Simulation summary

Sr2ZnO2I2 (I4/mmm); r2SCAN+rVV10; volume 23 Å³/atom
NaMn2FeO6 (Pmmn); r2SCAN meta-GGA; calculated density 4.99 g/cc; cohesive energy per atom 4.76 eV/atom